Simulation summary

compound	theory	remark	result
glassy 61La2O3-39Y2O3 (mol%)	r2SCAN+rVV10	a learned potential made the glass	⟨Z*⟩ of La 4.02 e; ⟨Z*⟩ of O -2.59 e; ⟨Z*⟩ of Y 3.67 e
glassy 46.8Bi2O3-38.7HfO2-14.5Ta2O5 (mol%)	r2SCAN+rVV10	a learned potential made the glass	⟨Z*⟩ of Bi 4.16 e; ⟨Z*⟩ of Hf 5.07 e; ⟨Z*⟩ of O -2.61 e; ⟨Z*⟩ of Ta 6.00 e
amorphous Ge25As17Se44Te14	r2SCAN+rVV10	a learned potential made the glass	⟨Z*⟩ of As 0.85 e; ⟨Z*⟩ of Ge 2.30 e; ⟨Z*⟩ of Se -1.40 e; ⟨Z*⟩ of Te -0.77 e
glassy 51.5In2O3-48.5SnO2 (mol%)	r2SCAN+rVV10	a learned potential made the glass	⟨Z*⟩ of In 3.30 e; ⟨Z*⟩ of O -2.13 e; ⟨Z*⟩ of Sn 4.01 e
glassy 43.7Al2O3-41.3SiO2-15.1P2O5 (mol%)	r2SCAN+rVV10	a learned potential made the glass	⟨Z*⟩ of Al 2.77 e; ⟨Z*⟩ of O -1.66 e; ⟨Z*⟩ of P 3.54 e; ⟨Z*⟩ of Si 3.20 e
glassy 63.9SiO2-21.1Y2O3-15Al2O3 (mol%)	r2SCAN+rVV10	a learned potential made the glass	⟨Z*⟩ of Al 2.77 e; ⟨Z*⟩ of O -1.88 e; ⟨Z*⟩ of Si 3.22 e; ⟨Z*⟩ of Y 3.65 e
glassy Sb40Ge8Se52	r2SCAN+rVV10	a learned potential made the glass	⟨Z*⟩ of Ge 2.42 e; ⟨Z*⟩ of Sb 2.26 e; ⟨Z*⟩ of Se -2.09 e
glassy 78.4ZnO-18.6SnO2-3.1Ga2O3 (mol%)	r2SCAN+rVV10	a learned potential made the glass	⟨Z*⟩ of Ga 2.93 e; ⟨Z*⟩ of O -2.07 e; ⟨Z*⟩ of Sn 3.90 e; ⟨Z*⟩ of Zn 2.13 e
glassy 56.8HfO2-37.9SiO2-5.3Al2O3 (mol%)	r2SCAN+rVV10	a learned potential made the glass	⟨Z*⟩ of Al 2.95 e; ⟨Z*⟩ of Hf 4.71 e; ⟨Z*⟩ of O -2.09 e; ⟨Z*⟩ of Si 3.44 e
amorphous Bi64Ba36 oxide	r2SCAN+rVV10	a learned potential made the glass	⟨Z*⟩ of Ba 2.79 e; ⟨Z*⟩ of Bi 3.34 e; ⟨Z*⟩ of O -2.37 e
glassy 89Ta2O5-11Sc2O3 (mol%)	r2SCAN+rVV10	a learned potential made the glass	⟨Z*⟩ of O -2.44 e; ⟨Z*⟩ of Sc 3.98 e; ⟨Z*⟩ of Ta 6.07 e
glassy 44.9Al2O3-31.5SiO2-12.6B2O3-11SrO (mol%)	r2SCAN+rVV10	a learned potential made the glass	⟨Z*⟩ of Al 2.73 e; ⟨Z*⟩ of B 2.12 e; ⟨Z*⟩ of O -1.72 e; ⟨Z*⟩ of Si 3.13 e; ⟨Z*⟩ of Sr 2.48 e
glassy Si0.87Sr0.13O0.462N0.939	r2SCAN+rVV10	a learned potential made the glass	⟨Z*⟩ of N -2.30 e; ⟨Z*⟩ of O -1.97 e; ⟨Z*⟩ of Si 3.15 e; ⟨Z*⟩ of Sr 2.51 e
glassy 50.5HfO2-26.3SiO2-17.9ZrO2-5.3Al2O3 (mol%)	r2SCAN+rVV10	a learned potential made the glass	⟨Z*⟩ of Al 3.02 e; ⟨Z*⟩ of Hf 4.76 e; ⟨Z*⟩ of O -2.21 e; ⟨Z*⟩ of Si 3.52 e; ⟨Z*⟩ of Zr 4.88 e
glassy Al0.52Si0.3Y0.18O1.348N0.201	r2SCAN+rVV10	a learned potential made the glass	⟨Z*⟩ of Al 2.73 e; ⟨Z*⟩ of N -2.20 e; ⟨Z*⟩ of O -1.90 e; ⟨Z*⟩ of Si 3.14 e; ⟨Z*⟩ of Y 3.63 e
glassy 72.4Al2O3-27.6HfO2 (mol%)	r2SCAN+rVV10	a learned potential made the glass	⟨Z*⟩ of Al 2.82 e; ⟨Z*⟩ of Hf 4.46 e; ⟨Z*⟩ of O -1.96 e
amorphous Sb5Se95	r2SCAN+rVV10	a learned potential made the glass	⟨Z*⟩ of Sb 2.67 e; ⟨Z*⟩ of Se -0.14 e
glassy 70.2Ta2O5-24.6HfO2-5.3Al2O3 (mol%)	r2SCAN+rVV10	a learned potential made the glass	⟨Z*⟩ of Al 3.27 e; ⟨Z*⟩ of Hf 5.32 e; ⟨Z*⟩ of O -2.37 e; ⟨Z*⟩ of Ta 5.88 e
glassy Al0.62Hf0.38O1.25N0.293	r2SCAN+rVV10	a learned potential made the glass	⟨Z*⟩ of Al 2.85 e; ⟨Z*⟩ of Hf 4.59 e; ⟨Z*⟩ of N -2.61 e; ⟨Z*⟩ of O -2.20 e
amorphous As27Ge18Se55	r2SCAN+rVV10	a learned potential made the glass	⟨Z*⟩ of As 1.02 e; ⟨Z*⟩ of Ge 2.36 e; ⟨Z*⟩ of Se -1.26 e
glassy Ge40Ga25Se35	r2SCAN+rVV10	a learned potential made the glass	⟨Z*⟩ of Ga 2.32 e; ⟨Z*⟩ of Ge 0.49 e; ⟨Z*⟩ of Se -2.23 e
amorphous Hf59Si30Al11 oxide	r2SCAN+rVV10	a learned potential made the glass	⟨Z*⟩ of Al 2.92 e; ⟨Z*⟩ of Hf 4.71 e; ⟨Z*⟩ of O -2.13 e; ⟨Z*⟩ of Si 3.44 e
glassy 61.3In2O3-29ZnO-9.7HfO2 (mol%)	r2SCAN+rVV10	a learned potential made the glass	⟨Z*⟩ of Hf 4.93 e; ⟨Z*⟩ of In 3.27 e; ⟨Z*⟩ of O -2.20 e; ⟨Z*⟩ of Zn 2.16 e
amorphous Zn53Sn39Ga8 oxide	r2SCAN+rVV10	a learned potential made the glass	⟨Z*⟩ of Ga 3.04 e; ⟨Z*⟩ of O -2.06 e; ⟨Z*⟩ of Sn 3.97 e; ⟨Z*⟩ of Zn 2.19 e
glassy Si0.77B0.23O0.313N1.048	r2SCAN+rVV10	a learned potential made the glass	⟨Z*⟩ of B 2.08 e; ⟨Z*⟩ of N -2.29 e; ⟨Z*⟩ of O -1.91 e; ⟨Z*⟩ of Si 3.27 e
amorphous Sn65In21Zn14 oxide	r2SCAN+rVV10	a learned potential made the glass	⟨Z*⟩ of In 3.34 e; ⟨Z*⟩ of O -2.09 e; ⟨Z*⟩ of Sn 4.08 e; ⟨Z*⟩ of Zn 2.19 e
glassy Hf0.61La0.39O0.921N0.589	r2SCAN+rVV10	a learned potential made the glass	⟨Z*⟩ of Hf 4.47 e; ⟨Z*⟩ of La 4.25 e; ⟨Z*⟩ of N -3.22 e; ⟨Z*⟩ of O -2.71 e
glassy 47.1Al2O3-39.7SrO-13.2SiO2 (mol%)	r2SCAN+rVV10	a learned potential made the glass	⟨Z*⟩ of Al 2.57 e; ⟨Z*⟩ of O -1.82 e; ⟨Z*⟩ of Si 3.01 e; ⟨Z*⟩ of Sr 2.42 e
glassy Ga26Ge12Se62	r2SCAN+rVV10	a learned potential made the glass	⟨Z*⟩ of Ga 2.41 e; ⟨Z*⟩ of Ge 2.42 e; ⟨Z*⟩ of Se -1.47 e
glassy Si0.72Al0.28O0.989N0.581	r2SCAN+rVV10	a learned potential made the glass	⟨Z*⟩ of Al 2.77 e; ⟨Z*⟩ of N -2.16 e; ⟨Z*⟩ of O -1.83 e; ⟨Z*⟩ of Si 3.19 e
glassy 58La2O3-42Al2O3 (mol%)	r2SCAN+rVV10	a learned potential made the glass	⟨Z*⟩ of Al 2.63 e; ⟨Z*⟩ of La 4.00 e; ⟨Z*⟩ of O -2.28 e
glassy Si0.84Zr0.16O1.24N0.507	r2SCAN+rVV10	a learned potential made the glass	⟨Z*⟩ of N -2.21 e; ⟨Z*⟩ of O -1.88 e; ⟨Z*⟩ of Si 3.27 e; ⟨Z*⟩ of Zr 4.42 e